{"formula": "Hg2Be3Se3Te2", "sg": "Cm", "xc": "r²SCAN", "50th-percentile optical transition energy [eV]": 4.817}
{"formula": "monoclinic Sn2SeS", "sg": "#6", "xc": "mBEEF", "50th-percentile optical transition energy [eV]": 2.530}
{"formula": "orthorhombic sodium tetrathioarsenate", "sg": "#31", "xc": "TPSS", "50th-percentile optical transition energy [eV]": 6.724}
{"formula": "montroydite (HgO)", "sg": "Pnma", "xc": "r2SCAN+rVV10", "50th-percentile optical transition energy [eV]": 5.675}
{"formula": "hexagonal BaSi4O9", "sg": "#188", "xc": "GGA-PBEsol", "50th-percentile optical transition energy [eV]": 12.18}
{"formula": "CuAu-type copper indium disulfide", "xc": "r²SCAN", "50th-percentile optical transition energy [eV]": 4.658}
{"formula": "rhombohedral Co3RhAs4S4", "sg": "#146", "xc": "HSE", "50th-percentile optical transition energy [eV]": 4.507, "RhAsS–CoAsS mixing energy (P213 endmembers as reference) [meV per atom]": 10.12}
{"formula": "Mg4N2HF", "sg": "Imma", "xc": "LC-ωPBE", "50th-percentile optical transition energy [eV]": 13.87}
{"formula": "orthorhombic Sc2SiGeO7", "sg": "#74", "xc": "GGA-PBEsol", "remark": "doubtful: two programs disagree under PBEsol", "50th-percentile optical transition energy [eV]": 8.255}
{"formula": "monoclinic CdAl4Sb2As2Se", "sg": "#6", "xc": "PBEsol+D3", "50th-percentile optical transition energy [eV]": 3.859}
{"formula": "monoclinic CuAg3Hg2Si2Se4Te4", "sg": "#5", "xc": "HSE", "50th-percentile optical transition energy [eV]": 4.453}
{"formula": "trigonal HfZr2SiC4", "sg": "#156", "xc": "r²SCAN", "50th-percentile optical transition energy [eV]": 3.974}